## Rb$_3$LiBr$_4$ (P4/nmm)
BSE on r²SCAN results
linear dichroism in Li K-edge XAS: 11.30 Mb
E$_{CBM}$ − E$_{peak}$ for the first Li K-edge XANES peak (BSE): 0.4 eV

## RbLiAlF5 (C2/c)
BSE on r²SCAN results
linear dichroism in Li K-edge XAS: 25.90 Mb
E$_{CBM}$ − E$_{peak}$ for the first Li K-edge XANES peak (BSE): 2.9 eV